Calculations on the formation of [RuO(C2O4)(H2O)3] from [Ru(OH)4(H2O)2] and C2H2O4 in aqueous solution with release of 2 H2O (ligand, in any protonation state: oxalate) with LC-ωPBE-D3(BJ)/SMD//B3LYP-D4 with no outer waters (remark: not checked against measurements, and ωB97M-V/SMD's mean absolute error on binding constants is 9.3 log units) yield a base-10 logarithm of the equilibrium constant at 25 °C of 15.2.

With rev-vdW-DF2 on r2SCAN+rVV10 geometries, we obtain for the reaction Si-OH + HBr → Si-Br + H2O of one molecule with one Si-OH bond in SiO2 (amorphous, Si:OH = 6:1, model formula Si36O75H6) (one site selected for a low-lying product, d(Si–O) = 1.62 Å, ∠Si–O–H = 118°, attacked Si with 4 O neighbors, leaving O with 1 H and 1 Si) (remark: not checked against measurements; the glass is a bond-switching model) a ΔE(free molecule + empty glass → pre-reaction complex) of -0.55 eV.

Calculations on an N atom (bonded to H and 2 C) of intact adsorbed pyrrole on clean (100) surface of germanium with p(2×2) ordering of buckled dimers (areal coverage of 0.78 per square nanometer) with PBEsol ΔSCF on r2SCAN+rVV10 geometries (remark: not checked against measurements; less sure, as electrons probably drifted into a level that the hole pulls down) yield a core-level N 1s binding-energy shift (relative to N bonded to H and 2 C in gaseous pyrrole) of -0.86 eV.

With RPBE ΔSCF on r2SCAN+rVV10 geometries, we obtain for a surface Cu atom (bonded to 9 Cu, and to Si of the adsorbate; level with the adsorbate-free surface's top heavy atom; one of 2 alike) beside the adsorbed product of the step SiH3(NiPr2) → SiH3* + NiPr2* on bare Cu(111) (coverage 1.14 per nm²) (remark: its lab check passed, but had no case like this; the product may have lower forms) a Cu 2p3/2 core-level binding energy relative to EF (calibrated against one experimental peak) of 932.87 eV and a XPS chemical shift of Cu 2p3/2 from the substrate component of 0.06 eV.

Calculations on gaseous Nb(SiCl2CH3)(CH3)2Cl2 with ωB97X-D3(BJ) yield a μ_tot of 2.75 D.

With LAK on r2SCAN geometries, we obtain for an O atom (bonded to 2 In and 2 Ga; 2.59 Å from the defect) at an O vacancy holding one H (charge +1; as H on metal; the missing O was bonded to 2 In, 1 Ga and 1 Zn; nearest metals Ga at 1.8 Å, Zn at 2.1 Å, In at 2.2 Å, In at 2.5 Å and In at 3.4 Å) in amorphous multicomponent oxide with In, Ga and Zn cations in a mole ratio of 3:2:1 (remark: such values missed their lab check; a learned potential made the glass) a ¹⁷O C_Q of -1.90 MHz.

With HSE06+D3(BJ)//r2SCAN+rVV10, we obtain for a 6-atom Bi cluster on β-Si3N4(10-10) with 4.5 NH2 and 4.5 NH per nm² (best structure from the search, no reaction with the substrate) (remark: the same calculation in r2SCAN+rVV10 missed its lab check) an energy per atom to break the cluster up completely into isolated adatoms on the surface of 1.81 eV, a per-atom atomisation energy of the adsorbed cluster into gas-phase atoms, leaving the clean slab of 2.31 eV and a fragmentation energy into adsorbed clusters of 4 and 2 atoms of 0.88 eV.

Calculations on an O atom (bonded to 4 In at 2.14 to 2.26 Å) in amorphous multicomponent oxide with In, Ga and Zn cations in a mole ratio of 10:1:1 (defect-free, melt-quenched sample 7) with r2SCAN with semicore states (remark: such values missed their lab check; a learned potential made the glass) yield a ¹⁷O C_Q of 2.72 MHz.

With harmonic transition-state theory on optB88-vdW//rev-vdW-DF2, we obtain for HCHO* dissociation to CH2* + O* on CO/Mo(110) with 12.5 CO species/nm² (slab cell with a surface area of 1.12 nm²) (remark: the same calculation in rev-vdW-DF2 missed its lab check on clean surfaces' barriers) a base-10 logarithm of the forward reaction rate constant in s⁻¹ at 200 °C of 4.0, a base-10 logarithm of the forward reaction rate constant in s⁻¹ at 300 °C of 5.6, a base-10 logarithm of the forward reaction rate constant in s⁻¹ at 400 °C of 6.8 and a 300 °C reverse rate constant per site at unit coverages, log10(k/s⁻¹) of -5.1.

With HSE06 on r2SCAN geometries, we obtain for an O atom (bonded to 1 In and 2 Ga; 3.67 Å from the defect) at interstitial H (charge +1; as a hydroxyl; nearest metals Ga at 2.4 Å, In at 2.6 Å, Zn at 2.7 Å, Ga at 2.9 Å and Zn at 3.4 Å) in InGaZnO4 (amorphous, low density, 5.24 g/cm³) (remark: such values missed their lab check; a learned potential made the glass) a ¹⁷O C_Q of 6.20 MHz.

Calculations on an N vacancy near the interface of pseudomorphic Al0.5Ga0.5N on GaN(0001) (4.1 Å into the Al0.5Ga0.5N from interface 2, the N face, (000-1), of GaN against Al0.5Ga0.5N, at a site bonded to 2 Al + 2 Ga) with DFT-HSE06 (remark: one site in one model; one charge is only metastable; this method missed its lab check; includes rebonding) yield an ET,vert(-1→0) − EV(GaN) of 2.56 eV, an E(q = 0, geometry of q = -1) − E(q = 0, relaxed geometry) of 0.81 eV and a ΔQ (0/-1) of 4.8 amu^½ Å.

Calculations on a C atom (in C2H3O2; bonded to 3 H and C) of the adsorbed product of the step OH* + AcOH → OAc* + H2O on hydroxyl-covered hexagonal La2O3(0001) bearing 10.0 OH groups per square nanometer (areal coverage of 0.83 per square nanometer) with r2SCAN ΔSCF on r2SCAN+rVV10 geometries (remark: not checked against measurements; one of several forms of this termination; the surface is metastable, as it has a lower form; the product may have lower forms) yield an initial-state C 1s binding energy shift with respect to C bound to 3 H and another C in gaseous AcOH of -0.60 eV.